First-principles data

## m-HfO2, Tc on Hf's site, charge +2, spin 1/2, about C1 symmetry, nucleus: O with 1 Tc at 2.00 Å and 3 Hf at 2.22 to 2.38 Å, 2.0 Å from the atom with the most spin
DFT-HSE06 results
isotropic ¹⁷O hyperfine constant A_iso: -2.09 MHz
uniaxial hyperfine constant b of the oxygen-17 nucleus (A∥ = a + 2b): -9.61 MHz
¹⁷O CQ: -5.51 MHz
asymmetry parameter η: 0.27
Voronoi spin population of the atom: 0.038 electrons
p-projected spin magnetization within the atom's PAW sphere: 0.023 electrons

## alpha-Al2O3, Y atom occupying an Al lattice site neighboring an Al vacancy defect (Y_{Al}–Vac_{Al}), charge 0, spin 1/2, about C1 symmetry, nucleus: O with 3 Al at 1.77 to 1.83 Å, 2.7 Å from the atom with the most spin
DD-PBE0 on HSE06 geometries results
remark: a lower, rearranged state exists
isotropic ¹⁷O hyperfine constant A_iso: -4.03 MHz
uniaxial hyperfine constant b of the oxygen-17 nucleus (A∥ = a + 2b): -3.60 MHz
¹⁷O CQ: 3.87 MHz
Voronoi spin population of the atom: 0.018 electrons

## m-O2Zr, Ta atom occupying a Zr lattice site neighboring an Y atom occupying a Zr lattice site (Ta_{Zr}–Y_{Zr}), charge +1, spin 1/2, about C1 symmetry, nucleus: O with 3 Zr at 2.07 to 2.18 Å, 2.68 Å from the atom with the most spin
DD-PBE0 on HSE06 geometries results
isotropic ¹⁷O hyperfine constant A_iso: -9.70 MHz
uniaxial hyperfine constant b of the oxygen-17 nucleus (A∥ = a + 2b): -11.7 MHz
¹⁷O CQ: 1.00 MHz
Voronoi spin population of the atom: 0.069 electrons

## HfZrO4 (Pc), Ga on Hf's site next to a vacancy of O, polar orthorhombic phase, Hf and Zr in alternate (001) planes, charge 0, spin 1/2, on the O site with 2 Hf and 1 Zr at a mean 2.11 Å, about C1 symmetry, nucleus: O with 1 Hf at 2.03 Å and 2 Zr at 2.04 to 2.13 Å, 2.75 Å from the atom with the most spin
DFT-HSE06 results
remark: this charge is never the stable one
isotropic ¹⁷O hyperfine constant A_iso: -23.3 MHz
uniaxial hyperfine constant b of the oxygen-17 nucleus (A∥ = a + 2b): -3.39 MHz
¹⁷O CQ: -1.02 MHz
asymmetry parameter η: 0.65
Voronoi spin population of the atom: 0.042 electrons
s-orbital spin population in the atom's PAW sphere: 0.003 electrons